The Si self-interstitial (Si_i) in diplatinum silicide (space group No. 139) was studied in RPBE + transition-state theory with r²SCAN vibrations (remark: the same calculation in r2SCAN missed its lab check on diffusion in compounds), where its base-10 logarithm of the point-defect diffusivity (cm²/s) at 300 °C for migration within the basal plane equals -11.3.

Within ωB97X-D3(BJ), gaseous AlBrI2⁺ (doublet, cation of: bromodiiodoaluminium) is found to have a net Hirshfeld charge on the Al atom of 0.51 e, a net Hirshfeld charge on the Br atom of 0.00 e, a Hirshfeld charge on each I atom of 0.24 e, an unpaired spin population on aluminum from Hirshfeld analysis of 0.01, an unpaired spin population on bromine from Hirshfeld analysis of 0.00 and a per-atom I Hirshfeld spin population of 0.50.

gaseous ZrC10H30N6Si in the saturated vapor over solid Zr2(C6H18N4Si)2(NMe2)4 (C6H18N4Si has SMILES CN(C)[Si]([N-2])(N(C)C)N(C)C) (molecular crystal, space group C2/c, 2 formula units per primitive cell) was studied in rev-vdW-DF2 (remark: this method missed its lab check on differences between like compounds; melting and decomposition are ignored; this method overstates metal-organics' vapor pressures, on average over tenfold; this functional's sublimation energies depend on the pseudopotentials), where its mole fraction at T(P_vap = 1 Torr) equals 1.5e-12.

The reaction [C6H6N]* + Ru(tmm)(CO)3 → [C6H6N]Ru(tmm)(CO)2* + CO (Ru(tmm)(CO)3 = tricarbonyl(trimethylenemethane)ruthenium) at a full inhibitor layer of aniline (bound by aniline + OH* → C6H6N* + H2O; 3.9 per nm²) on amorphous Ta2O5 surface with an OH density of 4.7 nm⁻² (1.27 nm² cell, gas at 10 Pa) was studied in transition-state theory on ωB97M-V//r²SCAN+rVV10 (remark: not checked against measurements; one patch of a glass that a learned potential made; the slab has a lower form; with estimated vibrations), where its Arrhenius E_a of the reaction from the adsorbed state at 250 °C equals 2.05 eV, its log10 of the rate constant from the adsorbed state in s⁻¹ at 250 °C equals -7.0, its log10 k_r (reverse reaction, k_r in s⁻¹) at 250 °C equals 12.4 and its log10 of the reactive sticking coefficient at 250 °C equals -19.6.

aluminum (space group No. 225) (under a constant hydrostatic tension of 2 GPa, in shear on (111) along [11-2], other stresses relaxed, stress and strain counted from the hydrostatic state) was studied in DFT-r2SCAN, where its stiffness of the softest long-wavelength acoustic mode at a shear strain of 10.5% equals 14.6 GPa and its stiffness of the softest long-wavelength acoustic mode at a shear strain of 14% equals 9.0 GPa.

An O atom (bonded to 1 In and 3 Zn; 2.70 Å from the defect) at an O vacancy holding two H (charge +2; as one H on metal and a hydroxyl; the missing O was bonded to 2 In, 1 Ga and 1 Zn; nearest metals Ga at 2.0 Å, In at 2.2 Å, Zn at 2.5 Å, In at 2.5 Å and Zn at 3.2 Å) in amorphous InGaZnO4 was studied in DFT-r2SCAN (remark: not checked against measurements; a learned potential made the glass; without the cell's charged background, about 0.2 eV higher per unit of positive charge; with the core hole its sign may differ), where its initial-state O 1s binding energy relative to the average for oxygen in the defect-free film equals 0.26 eV and its initial-state O 1s core-level binding energy shift relative to the same atom in the defect-free structure equals 0.31 eV.

Within harmonic transition-state theory on rev-vdW-DF2, the reaction Co(tmeda)* → Co* + tmeda* on Si-terminated CoSi2(111) precovered with 16.1 Si per nm² (1.12 nm² cell, tmeda: tetramethylethylenediamine) (remark: this method missed its lab check on clean surfaces' barriers) is found to have a log10 of the forward rate coefficient in s⁻¹ at 200 °C of 3.8, a log10 of the forward rate coefficient in s⁻¹ at 300 °C of 5.8, a log10 of the forward rate coefficient in s⁻¹ at 400 °C of 7.2 and a log10(k_rev/s⁻¹) at 300 °C, per site at unit coverages of 11.4.

Within HSE06 ΔSCF on r²SCAN+rVV10 geometries, a C atom (in a molecule with no bond to the surface; bonded to O and 2 C) of intact adsorbed acetone on OH-terminated amorphous SiO2 (4.1 OH nm⁻²) (coverage 0.69 per nm²) (remark: its lab check passed, but had no case like this; one small patch, and a learned potential made the glass; the surface is metastable, as it has a lower form; at best metastable, as a reacted form is lower; less sure, as electrons probably drifted into a level that the hole pulls down) is found to have a C 1s core-level binding energy (CLBE, from the surface's pre-adsorption vacuum level, aligned to one measured peak) of 294.43 eV.